| Crystal | Symmetry | Case | Method | Remark | O 1s binding energy minus its site-averaged value in the defect-free lattice [eV] |
|---|---|---|---|---|---|
| IGZO (InGaZnO$_{4}$) | P2/m | (O$_{i}$–Sn$_{In}$) defect complex, Ga and Zn ordered in rows, charge +1, on the In site with 6 O at 2.15 to 2.21 Å and the O site with 1 Ga at 1.94 Å and 3 In at 2.21 to 2.23 Å, atom: O with 1 O at 1.45 Å, 1 Ga at 1.91 Å and 1 In at 2.18 Å, part of the defect | HSE06 ΔSCF on r²SCAN geometries | such values missed their lab check | 2.37 |